DFT results

According to LAK ΔSCF on r2SCAN geometries, a Zn atom (neighbours O at 1.97, 2.05, 2.14 and 2.32 Å; H at 1.65 Å; nearest metal Zn at 2.70 Å; 1.65 Å from the defect) at interstitial H (charge -1; as H on metal; nearest metals Zn at 1.6 Å, Zn at 1.8 Å, Ga at 3.0 Å, Zn at 3.4 Å and Zn at 3.4 Å) in amorphous InGaZnO4 (cooled at 3 K/ps) (remark: not checked against measurements; a learned potential made the glass; usually not the lowest form at this charge; includes a lasting rearrangement of the glass; without the cell's charged background, about 0.2 eV higher per unit of positive charge) has a core-level Zn 2p binding-energy shift (relative to its element's mean in the defect-free film) of 0.17 eV.